compound, symmetry, method, density [g/cm³], energy above competing phases [meV/atom], cohesive energy [eV/atom], states at Fermi level [per eV per atom]
RbAg3Al2, P6/mmm, r2SCAN, 5.84, 131, 2.72, 0.35